r2SCANh predicts that Tl3AsO4 in I-42m has a magnetization M of 0.00 Bohr magnetons per atom.
r²SCAN gives RbAg2SbS4 in I-42m a magnetization M of 0.00 Bohr magnetons per atom.
r²SCAN gives K9Te in P4/nmm a cell volume per atom of 68.6 Å³ per atom.
r²SCAN predicts that Ba3TiO5 in I4cm has a ρ of 5.62 g/cm3 and a cohesive energy (E_coh) of 5.95 eV atom⁻¹.
GGA-PBE predicts that Heusler Fe2TiGa has a largest local moment of 0.61 Bohr magnetons, a magnetization of 0.21 T and an absolute spin polarisation at the Fermi level of 87 %.
r²SCAN predicts that CuInSe2 in Pna21 has a ρ of 5.68 g/cm3, a formation energy with respect to competing phases of 7 meV/atom and a cohesive energy (E_coh) of 3.39 eV atom⁻¹. In experiments on CuInSe2 (I-42d), the cohesive energy is 3.239 eV per atom (mass spectrometry). In experiments on CuInSe2 (chalcopyrite, I-42d), the density is 5.77 g/cm³.
r²SCAN predicts that TbMg6Ru in P4/mmm has a cell volume per atom of 21.6 Å³ per atom.
r²SCAN gives AgPdF4 in C2/m a cell volume per atom of 14.8 Å³ per atom.
GGA-PBE gives ZrVP in Pnma a magnetization M of 0.00 Bohr magnetons per atom.
GGA-PBE predicts that Cs4HgBiP in R3m has a magnetization M of 0.00 Bohr magnetons per atom.
r2SCAN+rVV10 gives CsFeBr4 in P-1 a magnetization M of 0.00 Bohr magnetons per atom.
r²SCAN predicts that La3MnFeS7 in P63 has a cell volume per atom of 22.9 Å³ per atom.